First-principles data

According to r²SCAN, the 13 O atoms (those within 4 Å of the defect) at an O vacancy (charge +2; the missing O was bonded to 2 In and 1 Ga; nearest metals Ga at 1.3 Å, In at 2.4 Å, In at 2.5 Å, Zn at 2.9 Å and In at 3.3 Å) in amorphous indium gallium zinc oxide with an atomic ratio of In:Ga:Zn = 10:1:1 (remark: not checked against measurements; a learned potential made the glass; includes a lasting rearrangement of the glass; without the cell's charged background, about 0.2 eV higher per unit of positive charge) has an initial-state ⟨E_B(defect) − E_B(no defect)⟩ for the O 1s level of the same atoms of -0.07 eV.

According to r²SCAN, the 13 O atoms (those within 4 Å of the defect) at an O vacancy (charge +2; the missing O was bonded to 2 In and 1 Zn; nearest metals In at 1.7 Å, In at 2.4 Å, Zn at 2.8 Å, Ga at 3.1 Å and Zn at 3.5 Å) in amorphous indium gallium zinc oxide with an atomic ratio of In:Ga:Zn = 2:1:2 (remark: not checked against measurements; a learned potential made the glass; without the cell's charged background, about 0.2 eV higher per unit of positive charge) has an initial-state ⟨E_B(defect) − E_B(no defect)⟩ for the O 1s level of the same atoms of 0.29 eV.

At the r²SCAN level, the 11 non-hydroxyl O atoms (those within 4 Å of the defect) at interstitial H (charge -1; as a hydroxyl; nearest metals Zn at 2.3 Å, Zn at 2.4 Å, Zn at 2.4 Å, Zn at 2.7 Å and Ga at 2.9 Å) in a-Ga-Zn-O (cation ratio Ga:Zn = 1:2) (remark: not checked against measurements; a learned potential made the glass; it may ionize in a larger cell; metals trap two of the electrons, and in HSE06 such forms are almost never as stable as charge +1; includes a lasting rearrangement of the glass; without the cell's charged background, about 0.2 eV higher per unit of positive charge) shows an initial-state ⟨E_B(defect) − E_B(no defect)⟩ for the O 1s level of the same atoms of -0.02 eV.

According to r²SCAN, the 12 O atoms (those within 4 Å of the defect) at an O vacancy (charge +2; the missing O was bonded to 4 Zn; nearest metals Zn at 2.5 Å, Zn at 2.6 Å, Zn at 2.6 Å, Zn at 2.9 Å and Zn at 3.0 Å) in amorphous In-Ga-Zn oxide (In:Ga:Zn = 5:1:6) (remark: not checked against measurements; a learned potential made the glass; without the cell's charged background, about 0.2 eV higher per unit of positive charge) has an initial-state ⟨E_B(defect) − E_B(no defect)⟩ for the O 1s level of the same atoms of 0.17 eV.

At the r²SCAN level, the 11 O atoms (those within 4 Å of the defect) at interstitial H (charge -1; as H on metal; nearest metals Zn at 1.6 Å, Zn at 1.8 Å, Ga at 2.5 Å, Zn at 3.1 Å and In at 3.2 Å) in amorphous indium gallium zinc oxide with an atomic ratio of In:Ga:Zn = 1:3:6 (remark: not checked against measurements; a learned potential made the glass; usually not the lowest form at this charge; without the cell's charged background, about 0.2 eV higher per unit of positive charge) shows an initial-state ⟨E_B(defect) − E_B(no defect)⟩ for the O 1s level of the same atoms of -0.02 eV.

At the r²SCAN level, the 12 O atoms (those within 4 Å of the defect) at an O vacancy holding one H (charge -1; as H on metal; the missing O was bonded to 1 In and 3 Zn; nearest metals Zn at 1.7 Å, In at 1.8 Å, Zn at 2.2 Å, Zn at 2.5 Å and Zn at 3.5 Å) in amorphous In-Ga-Zn oxide (In:Ga:Zn = 1:1:2) (remark: not checked against measurements; a learned potential made the glass; it may ionize in a larger cell; metals trap two of the electrons, and in HSE06 such forms are almost never as stable as charge +1; without the cell's charged background, about 0.2 eV higher per unit of positive charge) shows an initial-state ⟨E_B(defect) − E_B(no defect)⟩ for the O 1s level of the same atoms of 0.01 eV.

At the r²SCAN level, the 11 O atoms (those within 4 Å of the defect) at interstitial H (charge -1; as H on metal; nearest metals Zn at 1.6 Å, Zn at 2.2 Å, Zn at 2.4 Å, Zn at 2.8 Å and Ga at 2.8 Å) in a-Ga-Zn-O (cation ratio Ga:Zn = 1:1) (remark: not checked against measurements; a learned potential made the glass; usually not the lowest form at this charge; includes a lasting rearrangement of the glass; without the cell's charged background, about 0.2 eV higher per unit of positive charge) shows an initial-state ⟨E_B(defect) − E_B(no defect)⟩ for the O 1s level of the same atoms of 0.00 eV.

According to r²SCAN, the 11 O atoms (those within 4 Å of the defect) at interstitial H (charge -1; as H on metal; nearest metals In at 1.9 Å, Ga at 1.9 Å, Zn at 2.0 Å, Ga at 3.1 Å and Ga at 3.3 Å) in amorphous indium gallium zinc oxide with an atomic ratio of In:Ga:Zn = 1:3:2 (remark: not checked against measurements; a learned potential made the glass; usually not the lowest form at this charge; without the cell's charged background, about 0.2 eV higher per unit of positive charge) has an initial-state ⟨E_B(defect) − E_B(no defect)⟩ for the O 1s level of the same atoms of -0.30 eV.